Calculated properties

crystal; space group; case; theory; remark; result
bare Mo(110); -; O atom (bonded to C, and to 2 Mo of the surface) of intact adsorbed CF3COOH, coverage 0.89 per nm²; PBEsol ΔSCF on r2SCAN+rVV10 geometries; not checked against measurements; core-level O 1s binding-energy shift (relative to O bonded to C in gaseous CF3COOH, after adding the adsorbate-free surface's work function) -3.12 eV
InGaZnO4 in a low-density amorphous state at 5.24 g/cm³; -; O atom (neighbours Ga at 1.88 Å (which has 4 O), Zn at 2.01 Å (4 O), Zn at 2.02 Å (4 O), Zn at 2.14 Å (4 O)), defect-free, quenched sample 8; HSE06 ΔSCF on r2SCAN geometries; "not checked against measurements; a learned potential made the glass"; core-level O 1s binding-energy shift (relative to its element's mean in the defect-free film) 0.27 eV
amorphous ternary oxide containing indium and zinc in a mole ratio of 1 to 2; -; "O atom (neighbours In at 2.09 Å (which has 5 O), In at 2.10 Å (6 O), Zn at 2.15 Å (5 O), Zn at 2.15 Å (4 O); 2.5 Å from the defect) at interstitial H (charge -1; as H on metal; nearest metals Zn at 1.7 Å, Zn at 1.7 Å, Zn at 1.8 Å, Zn at 2.8 Å and In at 3.2 Å)"; HSE06 ΔSCF on r2SCAN geometries; "not checked against measurements; a learned potential made the glass; it may ionize in a larger cell; usually not the lowest form at this charge; without the cell's charged background, about 0.2 eV higher per unit of positive charge"; core-level O 1s binding-energy shift (relative to its element's mean in the defect-free film) -0.53 eV
a-InGaZnO (In:Ga:Zn = 3:1:1); -; "O atom (neighbours Zn at 1.95 Å (which has 4 O), Zn at 1.96 Å (4 O), Zn at 1.97 Å (4 O), In at 2.11 Å (6 O); 2.91 Å from the defect) at an O vacancy holding one H (charge +1; as H on metal; the missing O was bonded to 2 In and 2 Zn; nearest metals Zn at 1.8 Å, In at 2.2 Å, Zn at 2.6 Å, In at 3.1 Å and Ga at 3.1 Å)"; HSE06 ΔSCF on r2SCAN geometries; "not checked against measurements; a learned potential made the glass; without the cell's charged background, about 0.2 eV higher per unit of positive charge"; core-level O 1s binding-energy shift (relative to its element's mean in the defect-free film) 0.14 eV
amorphous Al2O3 on amorphous InGaZnO4; -; "O atom (bonded to 1 C at 1.39 Å, 1 Al at 1.99 Å and 1 Ga at 2.18 Å; bonded to the added C; 0.2 Å into the amorphous InGaZnO4 from the interface) at C on O's site with added H (charge +3; 0.3 Å into the amorphous InGaZnO4 from the interface) in a stack"; HSE06 ΔSCF; "atoms' shifts narrowly missed their lab check; one small model of the interface; includes a wider rearrangement of the stack; atoms move off their sites; a lower structure may be missing"; core-level O 1s binding-energy shift (relative to the mean line inside the amorphous InGaZnO4 without the defect) 1.40 eV
(101) face of alpha-cristobalite SiO2 carrying 4.9 hydroxyls per square nanometre as single silanols; -; "O atom (bonded to V; accepting an H bond from O) of intact adsorbed VOCl3, coverage 0.61 per nm²"; HSE06 ΔSCF on r2SCAN+rVV10 geometries; not checked against measurements; core-level O 1s binding-energy shift (relative to O bonded to V in gaseous VOCl3) -0.89 eV
pristine TiN (100) facet; -; O atom (bonded to C and Al, and to Ti of the surface) of intact adsorbed AlMe2(OiPr), coverage 0.86 per nm²; RPBE ΔSCF on r2SCAN+rVV10 geometries; "not checked against measurements; the hole is probably overscreened in this small cell"; core-level O 1s binding-energy shift (relative to O bonded to C and Al in gaseous AlMe2(OiPr), after adding the adsorbate-free surface's work function) -1.74 eV
monoclinic Ga2O3; -; tantalum at the gallium position, charge +2, on the Ga site with 6 O at 1.94 to 2.07 Å, atom: O with 2 Ga at 1.90 to 2.07 Å and 1 Ta at 1.92 Å, 1.9 Å from the defect; PBEsol ΔSCF on r2SCAN geometries; such values missed their lab check; "core-level O 1s binding-energy shift (relative to the same site in the perfect crystal) 1.42 eV; core-level O 1s binding-energy shift (relative to the mean over O's sites in the perfect crystal) 1.20 eV"
a-InGaZnO (In:Ga:Zn = 1:3:6); -; "O atom (neighbours Zn at 1.91 Å (which has 3 O), Ga at 1.93 Å (4 O), Zn at 1.99 Å (4 O), Zn at 2.17 Å (4 O); 2.67 Å from the defect) at an O vacancy (charge 0; the missing O was bonded to 1 Ga and 3 Zn; nearest metals Zn at 1.5 Å, Ga at 1.5 Å, Zn at 2.0 Å, Zn at 2.3 Å and Zn at 3.4 Å)"; HSE06 ΔSCF on r2SCAN geometries; "not checked against measurements; a learned potential made the glass"; core-level O 1s binding-energy shift (relative to its element's mean in the defect-free film) 0.11 eV
monoclinic HfO2(010) between TiN(001) electrodes with 7.5 more O per nm²; -; "O atom (bonded to 3 Hf at 2.04 to 2.11 Å; 2.5 Å from the defect's centre; 4.0 Å into the monoclinic HfO2(010) from the electrode's outer plane) at F on O's site (1.6 Å into the monoclinic HfO2(010) from the electrode's outer plane) in a stack"; LAK ΔSCF on r2SCAN geometries; "atoms' shifts narrowly missed their lab check; one small model of the interface; the shift's zero is unsure by a few tenths of an eV"; core-level O 1s binding-energy shift (relative to the mean line 3 to 5.5 Å from the metal in the monoclinic HfO2(010) without the defect) 0.09 eV
a-InGaZnO (In:Ga:Zn = 1:2:1); -; "O atom (of a hydroxyl; neighbours Ga at 1.87 Å (which has 4 O), Zn at 1.98 Å (4 O); H at 0.987 Å; 0.99 Å from the defect) at interstitial H (charge +1; as a hydroxyl; nearest metals Zn at 2.4 Å, Ga at 2.4 Å, In at 2.4 Å, Ga at 2.8 Å and In at 2.8 Å)"; HSE06 ΔSCF on r2SCAN geometries; "a learned potential made the glass; without the cell's charged background, about 0.2 eV higher per unit of positive charge"; core-level O 1s binding-energy shift (relative to its element's mean in the defect-free film) 1.43 eV
O4SiZr; No. 141; hydrogen interstitial paired with the hydrogen interstitial, charge 0, atom: O with 1 Si at 1.62 Å and 2 Zr at 2.23 to 2.29 Å, 1.9 Å from the defect; PBEsol ΔSCF on r2SCAN geometries; such values missed their lab check; core-level O 1s binding-energy shift (relative to the perfect crystal) -0.35 eV
a-InGaZnO (In:Ga:Zn = 4:1:1); -; O atom (neighbours In at 2.09 Å (which has 4 O), Zn at 2.22 Å (5 O), In at 2.22 Å (5 O), In at 2.28 Å (6 O)), defect-free, quenched sample 4; HSE06 ΔSCF on r2SCAN geometries; "not checked against measurements; a learned potential made the glass"; core-level O 1s binding-energy shift (relative to its element's mean in the defect-free film) 0.42 eV
Al2O3 film on the Al0.25Ga0.75N(0001) substrate; -; "O atom (bonded to 3 Al at 1.77 to 2.01 Å; 4.5 Å from the defect's centre; 5.1 Å into the amorphous Al2O3 from the interface at the N face (000-1) of Al0.25Ga0.75N) at an O vacancy (charge +2; 3.2 Å into the amorphous Al2O3 from the interface at the N face (000-1) of Al0.25Ga0.75N) in a stack"; HSE06 ΔSCF; "atoms' shifts narrowly missed their lab check; one small model of the interface; the glass has partly ordered; includes a wider rearrangement of the stack; atoms move off their sites"; core-level O 1s binding-energy shift (relative to the mean line inside the amorphous Al2O3 without the defect) -0.31 eV
rutile GeO2; P42/mnm; Si on Ge's site, charge 0, atom: O with 1 Si at 1.85 Å and 2 Ge at 1.90 Å, 1.8 Å from the defect; r2SCAN ΔSCF; such values missed their lab check; "core-level O 1s binding-energy shift (relative to the perfect crystal) -0.01 eV; initial-state part of the O 1s shift (relative to the perfect crystal) -0.10 eV; final-state (screening) part of the O 1s shift (relative to the perfect crystal) 0.09 eV"
tetragonal SrTiO3; I4/mcm; Hf on Ti's site, charge 0, atom: O with 1 Ti at 1.93 Å, 1 Hf at 2.03 Å and 4 Sr at 2.65 to 2.95 Å, 2.0 Å from the defect; HSE06 ΔSCF on r2SCAN geometries; such values missed their lab check; "core-level O 1s binding-energy shift (relative to the same site in the perfect crystal) 0.13 eV; core-level O 1s binding-energy shift (relative to the mean over O's sites in the perfect crystal) 0.14 eV"
amorphous Al2O3 bearing 7.2 OH groups per square nanometer; -; "O atom (bonded to H and C; accepting an H bond from O, donating an H bond to O) of intact adsorbed tBuCOOH, coverage 0.90 per nm²"; r2SCAN ΔSCF on r2SCAN+rVV10 geometries; "not checked against measurements; one small patch, and a learned potential made the glass; the surface is metastable, as it has a lower form"; "core-level O 1s binding-energy shift (relative to O bonded to H and C in gaseous tBuCOOH) -0.68 eV; initial-state part of the O 1s shift (relative to O bonded to H and C in gaseous tBuCOOH) 0.73 eV; final-state (screening) part of the O 1s shift (relative to O bonded to H and C in gaseous tBuCOOH) -1.41 eV"
a-SiO2/a-InGaZnO4 stack; -; "O atom (bonded to 1 Si at 1.67 Å, 1 Ga at 2.04 Å and 1 In at 2.19 Å; 0.8 Å into the amorphous InGaZnO4 from the interface) in a stack"; HSE06 ΔSCF; "atoms' shifts narrowly missed their lab check; one small model of the interface"; core-level O 1s binding-energy shift (relative to the mean line inside the amorphous InGaZnO4) 0.61 eV
a-InGaZnO (In:Ga:Zn = 2:1:1); -; O atom (neighbours Ga at 1.82 Å (which has 4 O), In at 2.10 Å (5 O), In at 2.17 Å (6 O)), defect-free, quenched sample 5; r2SCAN ΔSCF; "not checked against measurements; a learned potential made the glass"; core-level O 1s binding-energy shift (relative to its element's mean in the defect-free film) 0.09 eV
a-InGaZnO (In:Ga:Zn = 1:1:4); -; O atom (neighbours Zn at 1.97 Å (which has 4 O), Zn at 1.99 Å (4 O), Zn at 2.01 Å (4 O), Zn at 2.03 Å (4 O)), defect-free, quenched sample 3; LAK ΔSCF on r2SCAN geometries; "not checked against measurements; a learned potential made the glass"; core-level O 1s binding-energy shift (relative to its element's mean in the defect-free film) -0.50 eV
β-Si3N4(0001) (6.0 NH2/nm², 6.0 NH/nm²); -; "O atom (in C12H27HfO3; bonded to C and Hf; accepting an H bond from N; one of 3 alike) of the adsorbed product of the step N-H* + Hf(OtBu)4 → N-Hf(OtBu)3* + tBuOH, coverage 0.67 per nm²"; r2SCAN ΔSCF on r2SCAN+rVV10 geometries; "not checked against measurements; the product may have lower forms"; "core-level O 1s binding-energy shift (relative to O bonded to C and Hf in gaseous Hf(OtBu)4) -1.33 eV; initial-state part of the O 1s shift (relative to O bonded to C and Hf in gaseous Hf(OtBu)4) -0.48 eV; final-state (screening) part of the O 1s shift (relative to O bonded to C and Hf in gaseous Hf(OtBu)4) -0.85 eV"
a-InGaZnO (In:Ga:Zn = 2:1:3); -; "O atom (neighbours Ga at 1.84 Å (which has 4 O), Zn at 1.92 Å (2 O), Zn at 2.08 Å (5 O), Zn at 2.18 Å (4 O); 3.16 Å from the defect) at an O vacancy holding two H (charge 0; as two H on metals; the missing O was bonded to 1 In and 2 Zn; nearest metals Zn at 2.2 Å, In at 2.2 Å, Zn at 2.4 Å, In at 2.9 Å and Zn at 3.2 Å)"; r2SCAN ΔSCF; "not checked against measurements; a learned potential made the glass"; core-level O 1s binding-energy shift (relative to its element's mean in the defect-free film) 0.41 eV
bixbyite In2O3; -; oxygen vacancy, charge +2, atom: O with 4 In at 2.13 to 2.33 Å, 2.6 Å from the defect; r2SCAN ΔSCF; such values missed their lab check; "core-level O 1s binding-energy shift (relative to the perfect crystal) 1.13 eV; initial-state part of the O 1s shift (relative to the perfect crystal) 1.29 eV; final-state (screening) part of the O 1s shift (relative to the perfect crystal) -0.16 eV"
monoclinic HfO2; No. 14; magnesium at the hafnium position, charge 0, atom: O with 1 O at 1.50 Å, 1 Mg at 2.06 Å and 1 Hf at 2.19 Å, 2.1 Å from the defect; HSE06 ΔSCF on r2SCAN geometries; such values missed their lab check; "core-level O 1s binding-energy shift (relative to the same site in the perfect crystal) 2.27 eV; core-level O 1s binding-energy shift (relative to the mean over O's sites in the perfect crystal) 2.01 eV"
a-InGaZnO (In:Ga:Zn = 3:2:1); -; "O atom (of a hydroxyl; neighbours In at 2.07 Å (which has 5 O), In at 2.14 Å (6 O); H at 0.976 Å; 0.98 Å from the defect) at interstitial H (charge +1; as a hydroxyl; nearest metals In at 2.6 Å, Ga at 2.6 Å, In at 2.8 Å, In at 3.1 Å and In at 3.1 Å)"; HSE06 ΔSCF on r2SCAN geometries; "a learned potential made the glass; includes a lasting rearrangement of the glass; without the cell's charged background, about 0.2 eV higher per unit of positive charge"; core-level O 1s binding-energy shift (relative to its element's mean in the defect-free film) 1.13 eV
Al2O3 on the cation-terminated In0.5Ga0.5As(001) surface; -; "O atom (bonded to 3 Al at 1.75 to 1.87 Å; 1.4 Å into the amorphous Al2O3 from the interface) in a stack"; r2SCAN ΔSCF on HSE06 geometries; "atoms' shifts narrowly missed their lab check; one small model of the interface; the alloy is an ordered stand-in"; core-level O 1s binding-energy shift (relative to the mean line inside the amorphous Al2O3) -0.71 eV
amorphous HfO2 and amorphous SiO2 between TiN(001) electrodes with 1.7 more O per nm²; -; "O atom (bonded to 3 Hf at 2.06 to 2.15 Å; 3.6 Å from the defect's centre; 4.5 Å into the amorphous HfO2 from the electrode's outer plane) at Ti on Hf's site (2.1 Å into the amorphous HfO2 from the electrode's outer plane) in a stack"; PBEsol ΔSCF on r2SCAN geometries; "atoms' shifts narrowly missed their lab check; one small model of the interface; includes a wider rearrangement of the stack"; "core-level O 1s binding-energy shift (relative to the same atom without the defect) 0.38 eV; initial-state part of the O 1s shift (relative to the same atom without the defect) 0.36 eV; final-state (screening) part of the O 1s shift (relative to the same atom without the defect) 0.02 eV"
a-InGaZnO (In:Ga:Zn = 1:1:2); -; O atom (neighbours Ga at 1.84 Å (which has 4 O), Ga at 1.89 Å (5 O), Zn at 1.92 Å (5 O)), defect-free, quenched sample 2; LAK ΔSCF on r2SCAN geometries; "not checked against measurements; a learned potential made the glass"; core-level O 1s binding-energy shift (relative to its element's mean in the defect-free film) 0.06 eV
amorphous ternary oxide containing indium and zinc in a mole ratio of 1 to 1; -; "O atom (neighbours Zn at 1.93 Å (which has 4 O), Zn at 1.97 Å (3 O), In at 2.21 Å (5 O), In at 2.49 Å (5 O); 2.77 Å from the defect) at an O vacancy holding one H (charge -1; as H on metal; the missing O was bonded to 2 In and 1 Zn; nearest metals In at 1.6 Å, In at 1.8 Å, Zn at 2.3 Å, In at 3.2 Å and In at 3.3 Å)"; r2SCAN ΔSCF; "not checked against measurements; a learned potential made the glass; the structure isn't a minimum in HSE06; it may ionize in a larger cell; metals trap two of the electrons, and in HSE06 such forms are almost never as stable as charge +1; without the cell's charged background, about 0.2 eV higher per unit of positive charge"; core-level O 1s binding-energy shift (relative to its element's mean in the defect-free film) 0.07 eV
a-InGaZnO (In:Ga:Zn = 5:1:6); -; "O atom (neighbours Zn at 1.94 Å (which has 3 O), In at 2.09 Å (6 O), In at 2.16 Å (6 O); 3.1 Å from the defect) at an O vacancy (charge 0; the missing O was bonded to 1 In, 1 Ga and 1 Zn; nearest metals Zn at 1.5 Å, Ga at 1.7 Å, In at 2.7 Å, Zn at 3.2 Å and Zn at 3.4 Å)"; r2SCAN ΔSCF; "not checked against measurements; a learned potential made the glass; it may ionize in a larger cell"; core-level O 1s binding-energy shift (relative to its element's mean in the defect-free film) -1.26 eV
a-HfO2/a-SiO2 stack; -; "O atom (bonded to 3 Hf at 2.04 to 2.16 Å; 1.8 Å from the defect's centre; 3.4 Å into the amorphous HfO2 from the interface) at an O vacancy (charge +2; 2.7 Å into the amorphous HfO2 from the interface) in a stack"; HSE06 ΔSCF; "atoms' shifts narrowly missed their lab check; one small model of the interface; includes a wider rearrangement of the stack"; core-level O 1s binding-energy shift (relative to the same atom without the defect) 0.85 eV
monoclinic O2Zr; No. 14; germanium at the zirconium position, charge 0, atom: O with 3 Zr at 2.06 to 2.12 Å, 2.9 Å from the defect; HSE06 ΔSCF on r2SCAN geometries; such values missed their lab check; "core-level O 1s binding-energy shift (relative to the same site in the perfect crystal) -0.67 eV; core-level O 1s binding-energy shift (relative to the mean over O's sites in the perfect crystal) -0.42 eV"